First-principles data

r2SCAN (our DFT code) gives O adsorbed on monolayer Os on Au(111) under -3% strain an adsorption energy of atomic oxygen at 1/4 monolayer coverage of -3.89 eV. r2SCAN (our DFT code, four layers) predicts that O adsorbed on monolayer Co on Ni(111) under -3.5% strain has an adsorption energy of atomic oxygen at 1/4 monolayer coverage of -2.60 eV and a ΔWF at 1/4 ML coverage of 0.69 eV. the mean of r2SCAN and BEEF-vdW gives O on Ir–Os–Ir(111) under +4% strain an adsorption energy of atomic oxygen at 1/4 monolayer coverage of -1.66 eV, a differential Ead of O (θ from 1/4 to 1/2 ML) of -1.13 eV, an adsorption energy of oxygen on increasing the coverage from 1/2 to 1 ML of -0.49 eV and a ΔE for exchanging the top two layers in the presence of oxygen of -0.060 eV/atom. r2SCAN (VASP, free layers: 2, k points: 16, layers: 4) predicts that O on Al–Rh–Al(111) under +2% strain has an adsorption energy of atomic oxygen at 1/4 monolayer coverage of -4.47 eV and a ΔWF at 1/4 ML coverage of 0.11 eV. RPA (VASP) predicts that atomic oxygen on a -3% strained Pd(111) surface has an adsorption energy of atomic oxygen at 1/4 monolayer coverage of -1.03 eV and a differential Ead of O (θ from 1/4 to 1/2 ML) of -0.32 eV. BEEF-vdW (Quantum ESPRESSO, free layers: 2, k points: 12, layers: 4) gives O adsorbed on monolayer Re on Pt(111) under +3% strain an adsorption energy of atomic oxygen at 1/4 monolayer coverage of -3.80 eV and a differential Ead of O (θ from 1/4 to 1/2 ML) of -3.56 eV. r2SCAN (VASP, free layers: 3, k points: 12, layers: 7) predicts that O_ads on Rh/Os(0001) capped with one monolayer of Mo has an adsorption energy of atomic oxygen at 1/4 monolayer coverage of -4.36 eV, a differential Ead of O (θ from 1/4 to 1/2 ML) of -4.31 eV and an adsorption energy of oxygen on increasing the coverage from 1/2 to 1 ML of -3.81 eV. the mean of r2SCAN and BEEF-vdW gives O adsorbed on monolayer Tc on Re(0001) under -2% strain an adsorption energy of atomic oxygen at 1/4 monolayer coverage of -3.58 eV, a differential Ead of O (θ from 1/4 to 1/2 ML) of -3.28 eV and a ΔE for exchanging the top two layers in the presence of oxygen of 0.18 eV/atom. r2SCAN (our DFT code, free layers: 2, k points: 12, layers: 4) gives O/Rh/Rh/Ru(0001) an adsorption energy of atomic oxygen at 1/4 monolayer coverage of -2.29 eV and a differential Ead of O (θ from 1/4 to 1/2 ML) of -1.53 eV. r2SCAN (our DFT code, free layers: 3, k points: 12, layers: 6) predicts that oxygen on a monolayer of Rh on Ru on Os(0001) at +3% strain has an adsorption energy of atomic oxygen at 1/4 monolayer coverage of -2.34 eV and a ΔWF at 1/4 ML coverage of 0.25 eV. BEEF-vdW (VASP, cutoff ev: 600, free layers: 2, k points: 16, layers: 4) gives atomic oxygen on the Zn monolayer supported on Ru(0001) an adsorption energy of atomic oxygen at 1/4 monolayer coverage of -1.74 eV and a ν(O–surface) at 1/4 ML coverage of 405 1/cm. r2SCAN (VASP, four layers) gives atomic oxygen on a +2% strained Nb(110) surface an adsorption energy of atomic oxygen at 1/4 monolayer coverage of -5.16 eV and a ΔWF at 1/4 ML coverage of -0.17 eV. the mean of r2SCAN and BEEF-vdW gives atomic oxygen on a -2% strained Ag(111) surface an adsorption energy of atomic oxygen at 1/4 monolayer coverage of -0.24 eV, a differential Ead of O (θ from 1/4 to 1/2 ML) of 0.71 eV, an adsorption energy of oxygen on increasing the coverage from 1/2 to 1 ML of 1.69 eV, a ΔWF at 1/4 ML coverage of 1.37 eV, a ν(O–surface) at 1/4 ML coverage of 386 1/cm and a ΔE for exchanging the top two layers in the presence of oxygen of 0.00 eV/atom. r2SCAN (VASP) gives atomic oxygen on the Rh monolayer supported on Ag(111) an adsorption energy of atomic oxygen at 1/4 monolayer coverage of -3.28 eV. HSE06 (VASP) gives O/Co/Co/Cu(111) an adsorption energy of atomic oxygen at 1/4 monolayer coverage of -2.79 eV and a ΔWF at 1/4 ML coverage of 0.98 eV. r2SCAN (VASP, four layers) gives the O/Re(1 ML)/Ru/Re(0001) system an adsorption energy of atomic oxygen at 1/4 monolayer coverage of -3.70 eV and a ν(O–surface) at 1/4 ML coverage of 545 1/cm.